Calculated properties

Formula; System; Method; Remark; Result
non-crystalline In-Ga oxide of metal composition In:Ga = 3:1; O atom (bonded to 3 In and 1 Ga at 1.91 to 2.29 Å), undefected host, quenched structure no. 2; r2SCAN with semicore states; "such values missed their lab check; a learned potential made the glass"; electric quadrupole coupling constant C_Q of the O-17 nucleus -2.44 MHz
MoSi2; crystal surface cut parallel to the (3 2 -3) plane, C11b structure, unreconstructed, vicinal to (110); RPBE on rescaled PBEsol geometries; not checked against measurements; electron work function 4.09 eV
wurtzite GaN; Ca–vacancy defect pair (Ca_Ga–V_N), spin-polarized, total moment 1 μB at charge state +1 and 0 μB at charge state 0; DD-r2SCAN; "from an extrapolated curve; such barriers missed their lab check, and real ones can be far lower"; classical barrier for hole capture at charge state 0 (configuration-coordinate diagram) 0.04 eV
gaseous ZnCl2(thf); name: dichloro(tetrahydrofuran)zinc; PBE0-D3(BJ)//ωB97X-D3(BJ); not checked against measurements; "ionisation energy (vertical) 10.18 eV; adiabatic ionization potential 9.62 eV; electron affinity (adiabatic) 0.60 eV; anion vertical electron detachment energy (VEDE) 2.00 eV"
cubic diamond (C); Ir on a lattice site; HSE06; -; "highest stable charge state 1 e; lowest stable net charge -1 e"
clean W(110) surface; "reaction HfCp2Me2 → Hf(C5H5)2Me* + Me* (HfCp2Me2 = bis(cyclopentadienyl)dimethylhafnium) at a full inhibitor layer of ethanol (bound by EtOH → C2H5O* + ½ H2; 6.7 per nm²), less one molecule per cell,, 1.48 nm² supercell"; optB88-vdW//r2SCAN+rVV10; "not checked against measurements; a product has no bond to the surface, and might desorb; the reference layer relaxed to a lower form"; energy of the adsorbed products relative to the separated reactants 0.59 eV
gas-phase reaction HfF2Cl2 → HfF2Cl + Cl; -; CCSD(T)//PBE0-D3(BJ); not checked against measurements; bond dissociation enthalpy (BDE) at 298 K 506.9 kJ/mol
third transition state in the aqueous cleavage of the Si-O bond of Si(OSiH3)F2-OSiH3 (a cluster model of SiO2) by HO2⁻ (keeping its O-O bond); "3 further explicit waters, etchant at 1 mol/L, associative path; at this point: 3 H transfers"; B3LYP-D4/C-PCM; -; "Si(central)–O(leaving) bond length 1.798 Å; magnitude of the unstable-mode frequency 618 cm⁻¹"